[r2SCAN+U] CrO(AsO4) in P4/n, element: Li: average Li binding energy at interstitial sites = 3.69 eV/atom, average lithium insertion voltage = 3.69 V, volumetric strain ΔV/V0 due to filling with Li = 7.3 %, moles of Li atoms taken up per mole of host formula units = 2, energy above competing phases after full Li insertion = 116 meV/atom
[r2SCAN meta-GGA] CuGaF6 in P42nm, element: Li: average Li binding energy at interstitial sites = 5.58 eV/atom, average lithium insertion voltage = 5.58 V, volumetric strain ΔV/V0 due to filling with Li = 6.0 %, moles of Li atoms taken up per mole of host formula units = 1, energy above competing phases after full Li insertion = 8 meV/atom
[r2SCAN+U] ZnNiCo3O8 in R3m, element: Li: mean binding energy of Li in the voids = 4.99 eV per atom, mean voltage on filling with Li = 4.99 V, swelling on filling with Li = 0.6 %, energy above rivals once filled with Li = 4 meV per atom, mean voltage of filling it with Li = 4.99 V
[r2SCAN+U] GeVO4 in I41md, element: Li: average Li binding energy at interstitial sites = 2.27 eV/atom, average lithium insertion voltage = 2.27 V, volumetric strain ΔV/V0 due to filling with Li = 21.9 %, energy above competing phases after full Li insertion = 45 meV/atom
[r2SCAN+U] ramsdellite MnO2 in Pnma, element: Li: average Li binding energy at interstitial sites = 3.27 eV/atom, average lithium insertion voltage = 3.27 V, volumetric strain ΔV/V0 due to filling with Li = 14.7 %, moles of Li atoms taken up per mole of host formula units = 0.5, energy above competing phases after full Li insertion = 35 meV/atom
[r2SCAN+U] VP2O7 in P21/c, element: Li: average Li binding energy at interstitial sites = 3.07 eV/atom, average lithium insertion voltage = 3.07 V, volumetric strain ΔV/V0 due to filling with Li = 8.1 %, moles of Li atoms taken up per mole of host formula units = 1, energy above competing phases after full Li insertion = 100 meV/atom
[r2SCAN+U] MnF4 in I41md, element: Li: average Li binding energy at interstitial sites = 5.54 eV/atom, average lithium insertion voltage = 5.54 V, volumetric strain ΔV/V0 due to filling with Li = 11.2 %, moles of Li atoms taken up per mole of host formula units = 0.5, energy above competing phases after full Li insertion = 28 meV/atom
[r2SCAN meta-GGA] CuNiF6 in R-3, element: Li: average Li binding energy at interstitial sites = 5.69 eV/atom, average lithium insertion voltage = 5.69 V, volumetric strain ΔV/V0 due to filling with Li = 11.0 %, moles of Li atoms taken up per mole of host formula units = 1, energy above competing phases after full Li insertion = 28 meV/atom
[r2SCAN+U] CaNiTeO6 in P312, element: Li: average Li binding energy at interstitial sites = 3.54 eV/atom, average lithium insertion voltage = 3.54 V, volumetric strain ΔV/V0 due to filling with Li = 1.7 %, moles of Li atoms taken up per mole of host formula units = 1, energy above competing phases after full Li insertion = 32 meV/atom
[r2SCAN+U] perovskite SrCoO3, element: Li: average Li binding energy at interstitial sites = 3.19 eV/atom, average lithium insertion voltage = 3.19 V, volumetric strain ΔV/V0 due to filling with Li = 22.7 %, energy above competing phases after full Li insertion = 67 meV/atom
[r2SCAN+U] VO(AsO4) in Cc, element: Li: average Li binding energy at interstitial sites = 3.88 eV/atom, average lithium insertion voltage = 3.88 V, volumetric strain ΔV/V0 due to filling with Li = -3.4 %, moles of Li atoms taken up per mole of host formula units = 1, energy above competing phases after full Li insertion = -15 meV/atom
[r2SCAN+U+rVV10] V2O2(SO4)3 in C2, element: Li: average Li binding energy at interstitial sites = 4.66 eV/atom, average lithium insertion voltage = 4.66 V, volumetric strain ΔV/V0 due to filling with Li = -2.3 %, moles of Li atoms taken up per mole of host formula units = 1, energy above competing phases after full Li insertion = 27 meV/atom
[r2SCAN meta-GGA] zircon-type LaVO4, element: Li: average Li binding energy at interstitial sites = 1.26 eV/atom, average lithium insertion voltage = 1.26 V, volumetric strain ΔV/V0 due to filling with Li = 3.7 %, moles of Li atoms taken up per mole of host formula units = 1, energy above competing phases after full Li insertion = 68 meV/atom
[r2SCAN meta-GGA] NpNiGa5 in P4/mmm: mean binding energy of Li in the voids = 0.06 eV per atom, swelling on filling with Li = 7.5 %, mean voltage on filling with Li = 0.06 V, energy above rivals once filled with Li = 56 meV per atom, mean voltage of filling it with Li = 0.06 V
[r2SCAN+U] Fe2F7 in Imma, element: Li: average Li binding energy at interstitial sites = 6.09 eV/atom, average lithium insertion voltage = 6.09 V, volumetric strain ΔV/V0 due to filling with Li = 8.4 %, moles of Li atoms taken up per mole of host formula units = 0.5, energy above competing phases after full Li insertion = 56 meV/atom
[r2SCAN+U] CoVO4 in Cmcm, element: Li: average Li binding energy at interstitial sites = 4.08 eV/atom, average lithium insertion voltage = 4.08 V, volumetric strain ΔV/V0 due to filling with Li = 17.8 %, moles of Li atoms taken up per mole of host formula units = 1, energy above competing phases after full Li insertion = 4 meV/atom